Computed values

reaction Ru(PhEt)(chd)* → Ru(chd)* + PhEt* on Ru(0001) precovered with 7.5 CO per nm², 1.59 nm² cell, PhEt: ethylbenzene, chd: 1,3-cyclohexadiene; RPBE//rev-vdW-DF2 (remark: the clean surface's value is doubtful; DFT didn't follow the whole path; the saddle is mainly another motion than the bond's breaking); energy of the transition state less that on the clean surface, both relative to the gas 1.28 eV
the reaction Rh(MeCp)(chd)* → Rh(cyclo[C(CH2)CHCHCHCH])(chd)* + H* on Rh(211) precovered with 7.9 NH per nm², 1.78 nm² cell, chd: 1,3-cyclohexadiene; rev-vdW-DF2 (remark: this method missed its lab check on clean surfaces' barriers; it binds differently on the clean surface); energy of the transition state less that on the clean surface, both relative to the gas 3.20 eV
hydrogen-assisted abstraction Mo(CH₂CHCH₂)₄* + H* → Mo(CH₂CHCH₂)₃* + CH₃CHCH₂* on Mo(110) precovered with 11.4 H per nm², 1.75 nm² surface supercell; rev-vdW-DF2 (remark: this method missed its lab check on clean surfaces' barriers; the barrier may be too high, as the path starts above the reactants' lowest state; an earlier saddle may be higher; the clean surface's cell may differ in width; the clean surface's value is doubtful); energy of the transition state less that on the clean surface, both relative to the gas 1.47 eV
reaction Ir(CH2CHCHCH2)(Cp)* → Ir(CH2CHCCH2)(Cp)* + H* on Ir(211) precovered with 7.7 NH per nm², 1.82 nm² surface supercell; RPBE//rev-vdW-DF2 (remark: the barrier may be too high, as the path starts above the reactants' lowest state; the clean surface was searched harder than the layer; it binds differently on the clean surface); energy of the transition state less that on the clean surface, both relative to the gas 3.37 eV